DFT (PBEsol) predicts that cubic Hf3SnO8 (P-43m) has a bulk modulus of 239 GPa. DFT (PBEsol) gives Sc2HfZn6 (P6/mmm) a bulk modulus of 99 GPa. MACE-MPA-0 (machine-learned potential) gives tetragonal CaAgInSi2 (I-4m2) a bulk modulus of 60 GPa. SevenNet-0 (machine-learned potential) gives PtIr3Ge2Si2 (Amm2) a bulk modulus of 190 GPa. SevenNet-l3i5 (machine-learned potential) gives CoNiGeSi3 (R3m) a bulk modulus of 160 GPa. SevenNet-0 (machine-learned potential) gives Ce6IrO12 (R-3) a bulk modulus of 138 GPa. DFT (PBEsol) gives cubic SrY2Se4 (Fd-3m) a bulk modulus of 49 GPa. DFT (PBEsol) gives Ru2Ni4AlGe5 (I4/mmm) a bulk modulus of 186 GPa. DFT (PBEsol) predicts that kesterite BeCu2SnSe4 has a bulk modulus of 70 GPa. DFT (PBEsol) predicts that La2LuNi2 (Cmmm) has a bulk modulus of 59 GPa. DFT (PBEsol) gives MgZnHfTiN4 (P2/m) a bulk modulus of 208 GPa. DFT (PBEsol) gives tetragonal VCr2 (I4/mmm) a bulk modulus of 257 GPa. PET-OMat-S+D3(BJ) (machine-learned potential) predicts that triclinic In2GaAlSbAs3 (P1) has a bulk modulus of 57 GPa. PET-MAD-S 1.6 (machine-learned potential) gives Sc5RuAl4 (P4/mmm) a bulk modulus of 84 GPa. PET-OMat-S+D3(BJ) (machine-learned potential) predicts that orthorhombic Ba3SrSbBr5 (Imm2) has a bulk modulus of 22 GPa. DFT (PBEsol) gives orthorhombic SrZnOTe (Cmc2_1) a bulk modulus of 52 GPa.